First-principles data

compound & symmetry & method & energy of mixing ΔE_mix (reference states: Mg4Hf4Cu3AgIn4 and Mg4Zr4Cu3AgIn4, both in space group P-43m) [meV atom⁻¹] \\
\hline
orthorhombic Mg4Hf2Zr2Cu3AgIn4 & Cmm2 & DFT-PBEsol & -1.82 \\